DFT results

* trigonal Nb1 S3 Se1 W1 [P3m1], (0001) plane strained biaxially by -0.8%: GFN1-xTB (tight binding) volume per atom 16.8 Å3/atom